PBEsol gives ZrN (P63/mmc) (+1.6% biaxial strain in the (0001) plane) a DOS within ~0.2 eV of EF of 0.255 states/eV per atom, a strain energy per atom of 10.70 meV atom⁻¹ and a mean biaxial stress (tension positive) of 9.196 GPa.
PBEsol predicts that ordered CoRuGe0.5Si1.5 (Pm) has a DOS within ~0.2 eV of EF of 0.636 states/eV per atom, a spin polarisation near the Fermi level of 1.67 % and a largest single-site spin moment (m_max) of 0.481 μ_B.
LDA predicts that fcc Ca (pressure: 8 GPa) (remark: doubtful) has a DOS within ~0.2 eV of EF of 0.821 states/eV per atom.
LAK gives isoferroplatinum (Pt3Fe) (remark: not the ground state) a DOS within ~0.2 eV of EF of 0.508 states/eV per atom, an average Fermi velocity of 5.267 10⁵ m/s, a spin polarisation near the Fermi level of -35.45 % and a largest single-site spin moment (m_max) of 3.612 μ_B. In experiments on Pt3Fe (Pm-3m), the ordered moment is 3.3 μB (Cu3Au type, for Fe, atomically ordered, neutron diffraction).
PBEsol gives Pt3AgCuIn (P-6m2) (pressure: 2.5 GPa) a DOS within ~0.2 eV of EF of 0.454 states/eV per atom.
TPSS predicts that face-centered cubic K has a DOS within ~0.2 eV of EF of 0.760 states/eV per atom and an average Fermi velocity of 8.103 10⁵ m/s.
r²SCAN predicts that ReMoO6 (P4mm) has a DOS within ~0.2 eV of EF of 0.174 states/eV per atom.
r²SCAN predicts that GaCu2 (I4/mmm) has a DOS within ~0.2 eV of EF of 0.239 states/eV per atom and an average Fermi velocity of 11.24 10⁵ m/s.